When tetragonal MnPt9Au2 [P4/mmm, No. 123] (+1.5% biaxial strain in the (100) plane, other dimensions held) is calculated with OFR2, the computed band gap is 0.0 eV.